Calculated properties

transition-state theory on r²SCAN+rVV10 run on clean GaAs(110), reaction GaCl3(g) → GaCl2* + Cl* (dissociative adsorption; GaCl2 goes to the Ga atom and Cl to the As atom) at two top atoms that face each other across a trough (bare Ga and bare As), 1.35 nm² cell (remark: this method missed its lab check on barriers; a higher saddle may lie on the way) finished: log₁₀ of the rate of crossing the barrier from the gas, per free site, in s⁻¹, at p = 1 Torr and T = 700 °C = 0.3, log10 k (s⁻¹) for barrier crossing from the adsorbed state, 400 °C = -4.8, log10 k (s⁻¹) for barrier crossing from the adsorbed state, 550 °C = -1.5, log10 k (s⁻¹) for barrier crossing from the adsorbed state, 700 °C = 0.9
transition-state theory on HSE06-D3(BJ)//r²SCAN+rVV10 run on α-cristobalite SiO2(101) with 4.9 single silanols per nm², reaction O-Sn(NMe2)(OH)2* + H2O → O-Sn(OH)3* + HNMe2 (co-reactant's ligand exchange; following O-H* + Sn(NMe2)4 → O-Sn(NMe2)3* + HNMe2 and then O-Sn(NMe2)3* + H2O → O-Sn(NMe2)2(OH)* + HNMe2 and then O-Sn(NMe2)2(OH)* + H2O → O-Sn(NMe2)(OH)2* + HNMe2; the grafted Sn is bonded to one O of the surface), 1.63 nm² cell (remark: r2SCAN+rVV10 missed its lab check on barriers; the products lie above the transition state) finished: base-10 logarithm of the forward reaction rate (s⁻¹ per vacant site) for the gaseous reactant at 1 Torr and 400 °C = 4.7, log10 k for the surface reaction of the adsorbed reactant (k in s⁻¹, 100 °C) = 10.5, log10 k for the surface reaction of the adsorbed reactant (k in s⁻¹, 200 °C) = 11.0, log10 k for the surface reaction of the adsorbed reactant (k in s⁻¹, 300 °C) = 11.3, log10 k for the surface reaction of the adsorbed reactant (k in s⁻¹, 400 °C) = 11.6